Calculations on Cl replacing F ($\mathrm{Cl_{F}}$) in Cs$_2$RbGaF$_6$ [#225] (1 in every 18 substituted) with GGA-PBEsol yield a substitution energy of 2.15 eV.
With r2SCAN meta-GGA, we obtain for Pb substituting for Pd (site 3 of 4) in Pd2BiO4 [P-1] (1 in 8) a substitution energy of -0.32 eV.
With SevenNet-l3i5 (machine-learned potential), we obtain for N replacing O ($\mathrm{N_{O}}$) (next to 2 Ge) in Ba$_2$CuGe$_2$O$_7$ [#113] (1 in every 28 substituted) a substitution energy of 4.18 eV.
Calculations on P substituting for O in Sr2CoO2Br2 [I4/mmm] (1 in 10) with BEEF-vdW (remark: doubtful: it includes the strain energy of another functional's geometry) yield a substitution energy of 4.69 eV.
With N12, we obtain for Sb replacing S ($\mathrm{Sb_{S}}$) (site 1 of 3) in ordered GeS$_{0.5}$Se$_{0.5}$ [#156] (1 in every 12 substituted) (remark: doubtful: it includes the strain energy of another functional's geometry) a substitution energy of 0.96 eV.
Calculations on Au substituting for Rh in BaRh3B2 [P6/mmm] (1 in 18) with vdW-DF2 (remark: doubtful: it includes the strain energy of another functional's geometry) yield a substitution energy of 1.76 eV.
Calculations on Tl substituting for In (site 2 of 3) in Pt3In2 [P63/mmc] (1 in 16) with GGA-PBEsol yield a substitution energy of 0.95 eV.
Calculations on Zr replacing vanadium ($\mathrm{Zr_{V}}$) in V$_2$CS [#194] (1 in every 16 substituted) with HSE06 hybrid DFT yield a substitution energy of -0.61 eV.
With SevenNet-0 (machine-learned potential), we obtain for Te replacing Se ($\mathrm{Te_{Se}}$) (site 2 of 2) in La$_6$IrP$_2$Se$_3$ [#2] (1 in every 9 substituted) a substitution energy of 0.82 eV.
Calculations on Al substituting for Ga in Ti6ZnGa [Pm-3] (1 in 4) with GGA-PBEsol yield a substitution energy of 0.52 eV.
Calculations on Hf replacing Bi ($\mathrm{Hf_{Bi}}$) in tetradymite-type Bi$_2$Te$_2$Se (1 in every 14 substituted) with SG4 (remark: doubtful: it includes the strain energy of another functional's geometry) yield a substitution energy of -1.37 eV.
Calculations on Sr replacing Y ($\mathrm{Sr_{Y}}$) in YNi$_2$Zn$_3$ [#191] (1 in every 6 substituted) with HSE06 hybrid DFT yield a substitution energy of 1.30 eV.
Calculations on Al replacing Co ($\mathrm{Al_{Co}}$) (next to 4 Co and 8 Ir) in Ir$_5$Co$_3$ [#65] (1 in every 12 substituted) with r2SCAN+rVV10 yield a substitution energy of -1.44 eV.
Calculations on C replacing B ($\mathrm{C_{B}}$) in NbPtB [#63] (1 in every 10 substituted) with r2SCAN meta-GGA yield a substitution energy of 1.72 eV.
Calculations on As replacing S ($\mathrm{As_{S}}$) (next to 1 Ti and 2 Zr) in a sheet of ordered Zr$_{0.75}$Ti$_{0.25}$S$_2$ (1 in every 24 substituted) with GGA-PBEsol (remark: doubtful) yield a substitution energy of 2.54 eV.
With rev-vdW-DF2, we obtain for Cl replacing Se ($\mathrm{Cl_{Se}}$) in NbMoS$_3$Se [#1] (1 in every 6 substituted) (remark: doubtful: it includes the strain energy of another functional's geometry) a substitution energy of -1.19 eV.